DFT results

PET-OMAD-S+D3(BJ) (machine-learned potential) run on In2GaAl2As5 [R3m] (remark: without LO-TO splitting) finished: top zone-centre optical mode = 374 cm⁻¹
PET-OMat-S+D3(BJ) (machine-learned potential) run on ZrSn3Se8 [P-3m1] (remark: without LO-TO splitting) finished: top zone-centre optical mode = 244 cm⁻¹
PET-OMat-S (machine-learned potential) run on Ni2GeSi [P21] (remark: without LO-TO splitting) finished: top zone-centre optical mode = 356 cm⁻¹
MACE-MPA-0+D3(BJ) (machine-learned potential) run on HfPt2Se6 [C2/m] (remark: without LO-TO splitting) finished: top zone-centre optical mode = 218 cm⁻¹
MACE-MPA-0 (machine-learned potential) run on HfTi5N6 [C2/m] (remark: without LO-TO splitting) finished: top zone-centre optical mode = 596 cm⁻¹
MEAM (force field) run on MnFe2 [Fmmm] (remark: without LO-TO splitting) finished: top zone-centre optical mode = 247 cm⁻¹
DFT (PBE) run on IrNi2Cu [Pmmm] (remark: without LO-TO splitting) finished: top zone-centre optical mode = 245 cm⁻¹
PET-OMat-S (machine-learned potential) run on TiVCo2Si2 [P21/m] (remark: without LO-TO splitting) finished: top zone-centre optical mode = 440 cm⁻¹
MACE-MPA-0+D3(BJ) (machine-learned potential) run on In2SeS [R3m] (remark: without LO-TO splitting) finished: top zone-centre optical mode = 275 cm⁻¹
PET-OMAD-S (machine-learned potential) run on ZnSiSb2 [R3m] (remark: without LO-TO splitting) finished: top zone-centre optical mode = 359 cm⁻¹
SevenNet-0 (machine-learned potential) run on CoCuGeSi [Pmn21] (remark: without LO-TO splitting) finished: top zone-centre optical mode = 317 cm⁻¹
SevenNet-l3i5 (machine-learned potential) run on Al2B2As3Sb [Cm] (remark: without LO-TO splitting) finished: top zone-centre optical mode = 653 cm⁻¹